Simulation summary

revPBE run on MoS₂, 2D sheet finished: mean 2D Young's modulus = 120.1 N/m
MACE-MPA-0 (machine-learned potential) run on BiGaSeTe₂, 2D sheet finished: mean 2D Young's modulus = 44.80 N/m
PET-OMAD-S (machine-learned potential) run on InTe, 2D sheet finished: mean 2D Young's modulus = 40.32 N/m
GGA-PBEsol run on SnSSe, sheet finished: mean 2D Young's modulus = 64.82 N/m
GGA-PBE run on ordered Cd₀.₅Zn₀.₅Cl₂, 2D sheet finished: mean 2D Young's modulus = 31.13 N/m
r2SCAN meta-GGA run on ScSnSbTe₄, 2D sheet finished: mean 2D Young's modulus = 79.09 N/m
GGA-PBEsol run on ordered In₀.₅Ga₀.₅Te, 2D sheet finished: mean 2D Young's modulus = 48.88 N/m
DFT-LDA run on ZnO, 2D sheet finished: mean 2D Young's modulus = 60.14 N/m